First-principles data

Task: estimate the DFT (PBEsol) result for RbCs₅Cl₆ (P-3m1, No. 164).
Answer: formation energy -2.02 eV per atom

Q: What does DFT (r2SCAN) give for ordered Cs₀.₅K₀.₅Cl (Cmcm, No. 63)?
A: The formation energy is -2.19 eV per atom.

Task: estimate the DFT (PBEsol) result for Tl3AsO3 (R3m).
Answer: formation energy -0.85 eV per atom

Task: estimate the DFT (r2SCAN) result for HfCoO₃ (R-3, No. 148) (remark: doubtful: it includes the strain energy of another functional's geometry).
Answer: formation energy -2.62 eV per atom